Crystal & Case & Theory & Remark & Result \\
\hline
Mo-doped Σ5 (310)[001] symmetric tilt grain boundary in fcc Cu & 1.24 solute atoms/nm² & r2SCAN & this method missed its lab check & impurity segregation energy at its preferred segregation site, relative to its preferred site in bulk copper (negative if bound) -0.82 eV \\
single Ru adatom on θ-TaN(0001), with a full layer of NH in the places of the next N & - & rev-vdW-DF2 & an idealized termination & nearest H neighbor distance in the transition-state geometry of the most favorable hop 1.62 Å; z$_{TS}$ − z$_{top}$(clean) for the lowest-barrier hop 0.34 Å; Bader charge at the saddle point of the lowest-barrier hop 0.61 e; abs(μ$_{spin}$) on the adatom (Hirshfeld, easiest-hop saddle) 0.00 μB \\
clean ruthenium (0001) surface & reaction Ru(EtCp)2 → C14H17Ru* + H* (by C-H scission; Ru(EtCp)2 = bis(ethylcyclopentadienyl)ruthenium) at a full inhibitor layer of ethanol (bound by EtOH → C2H5O* + ½ H2; 5.7 per nm²), less one molecule per cell,, A = 1.57 nm² per cell & r2SCAN+rVV10 & not checked against measurements; the inhibitors move aside, over an unknown barrier & energy change of reaction from isolated reactants to adsorbed products -0.28 eV \\
gas-phase reaction CH3C(CH3)NCCH → CH3C(CH2)NCCH + H & - & a collision-limit estimate on ωB97M(2)//PBE0-D3(BJ) with Lindemann falloff & not checked against measurements & lg(k$_{upper}$ / s⁻¹) at 300 °C, 100 Pa of N$_2$ -17.0 \\
reaction cyclo[C(CHCH)CCCHCH]* → cyclo[C(CH)CCCHCH]* + CH* on Si-terminated NiSi2(111) & - & harmonic transition-state theory on rev-vdW-DF2 & this method missed its lab check on barriers; the surface itself rearranges & log10 of the forward rate constant in s⁻¹ at 200 °C -6.1; log10 of the forward rate constant in s⁻¹ at 300 °C -2.9; log10 of the forward rate constant in s⁻¹ at 400 °C -0.7; log10(k$_{rev}$/s⁻¹) at 300 °C, per site at unit coverages 9.2 \\
amorphous InGaZnO_x (In/Ga/Zn molar ratio 2/2/1) & O atom (bonded to 1 In and 2 Ga at 1.84 to 2.14 Å), quenched, defect-free, sample ID 8 & HSE06 on r2SCAN geometries & such values missed their lab check; a learned potential made the glass & ¹⁷O quadrupole coupling constant (C_Q) 6.57 MHz \\
a free-standing (001) film of 6 cation layers cut from polar orthorhombic (Pca21) ZrO2 & polar axis c, at +3% biaxial strain, with 1 × (OH⁻ added on the positive face and H⁺ added on the negative face) per 28 Å² cell & PBEsol on r2SCAN+rVV10 geometries & not checked against measurements; includes the effect of the field from its faces' net charge; rough, as the bare film leaves this phase & ΔE$_{rxn}$ per pair of charges added to the faces (clean-slab reference, H$_2$O consumed, exothermic if negative) -0.110 eV \\
3R-stacked bilayer MoSe$_2$ (AbA BcB) & layers pressed together at 1 GPa, registry given from bottom to top, anions as capital letters & HSE06 on r2SCAN+rVV10 geometries & not checked against measurements & energy splitting of the two highest occupied bands at K 68 meV; change in average atomic-site electrostatic potential from the bottom layer to the top layer -58.7 mV \\
reaction [FeCl$_5$(H$_2$O)]²⁻ + Cl⁻ ⇌ [FeCl$_6$]³⁻ + H$_2$O in aqueous solution & - & ωB97M-V/C-PCM//B3LYP-D4 with no outer waters & the same calculation in ωB97M-V/SMD missed its lab check & log₁₀ K$_{bind}$ (25 °C) -2.6 \\
solid C3H9B (SMILES CB(C)C) & C2/c phase, molecular solid, 4 formula units in each primitive cell & rev-vdW-DF2 & this method missed its lab check on differences between like compounds; probably too high, as the crystal has no thermal expansion or disorder; the volume may be wrong, to judge by measurements & sublimation entropy ΔS$_{sub}$ at 298 K and 1 bar 154 J/(mol K) \\
reaction of WF* with H* forming W* and HF* on W(110) & - & harmonic transition-state theory on r2SCAN+rVV10//rev-vdW-DF2 & the same calculation in rev-vdW-DF2 missed its lab check on barriers; probably too high; only an estimate, as no saddle converged & log10 of the forward rate coefficient in s⁻¹ per surface site at 200 °C, for unit coverages of the reactants -13.7; log10 of the forward rate coefficient in s⁻¹ per surface site at 300 °C, for unit coverages of the reactants -8.6; log10 of the forward rate coefficient in s⁻¹ per surface site at 400 °C, for unit coverages of the reactants -4.9; log10(k$_{rev}$/s⁻¹) at 300 °C, per site at unit coverages 12.4 \\
wurtzite-type GaN with yttrium substituted on 16.7% of the cation sites & (0001) layer biaxially strained by -3%, one Ga$_{40}$Y$_8$N$_{48}$ quasirandom cell, no configurational averaging & r2SCAN+rVV10 & not checked against measurements & clamped static relative permittivity perpendicular to the c axis 10.22; ε$_{zz}$ (static, z ∥ c) at constant strain 11.72 \\
amorphous oxide of In and Zn in the atomic ratio 1:3 & O atom (neighbours Zn at 1.89 Å (which has 4 O), Zn at 2.02 Å (4 O), In at 2.10 Å (6 O), Zn at 2.14 Å (4 O)), sample 1, generated by quenching, no defect introduced, smeared by 1 eV, energy axis anchored to the peak position measured for ZnO & r2SCAN with half a core hole & such values missed their lab check; a learned potential made the glass & O K-edge absorption onset at a cross section of 0.25 Mb 532.02 eV; intensity-weighted mean energy of the O K-edge absorption (528–548 eV) 538.69 eV; O K-edge NEXAFS peak position (1st of 3) 534.2 eV; O K-edge absorption peak energy (2nd of 3 peaks) 538.3 eV; O K-edge absorption peak energy (3rd of 3 peaks) 546.1 eV \\
reaction Mo(C6H6)* → Mo* + C6H6* on Mo/N-terminated β-Mo2N(001) & - & harmonic transition-state theory on r2SCAN+rVV10//rev-vdW-DF2 & the same calculation in rev-vdW-DF2 missed its lab check on barriers; DFT didn't follow the whole path & log10 of the forward rate constant in s⁻¹ at 200 °C 5.3; log10 of the forward rate constant in s⁻¹ at 300 °C 6.4; log10 of the forward rate constant in s⁻¹ at 400 °C 7.2; log10(k$_{rev}$/s⁻¹) at 300 °C, per site at unit coverages 5.6 \\
α-AlF$_3$ (11$\bar{2}$0) & reaction Al* + 3 F* + H(Me2amd)(g) → Al vacancy + AlF2(Me2amd)(g) + HF(g) (Me2amd = N,N'-dimethylacetamidinate) at a top Al atom (originally bonded to 5 F), surface area of 1.39 nm² per cell & r2SCAN+rVV10 & this method missed its lab check on which materials etch & overall reaction energy per removed atom 3.87 eV \\
amorphous oxide of Ga and Zn in the atomic ratio 1:1 & O atom (bonded to 2 Ga; to 2 Ga and 1 Zn without the defect; 2.91 Å from the defect) at an O vacancy (charge +2; the missing O was bonded to 2 Ga and 2 Zn; nearest metals Ga at 2.5 Å, Zn at 2.6 Å, Zn at 3.0 Å, Ga at 3.1 Å and Zn at 3.1 Å) & LAK on r2SCAN geometries & such values missed their lab check; a learned potential made the glass & ¹⁷O quadrupole coupling constant (C_Q) -4.83 MHz \\